DFT results

rev-vdW-DF2 run on Rh(cyclo[CCHCHCHCH])(CH2CHCHCH2)* on the Rh(100) surface (remark: an adsorbate's ring lies on the surface, and has nearly left its metal) finished: shortest bond from adsorbate Rh to surface Rh = 2.54 Å, shortest bond from adsorbate C to surface Rh = 2.06 Å, longest C-C bond length within the adsorbate = 1.49 Å, longest Rh-C bond length within the adsorbate = 2.16 Å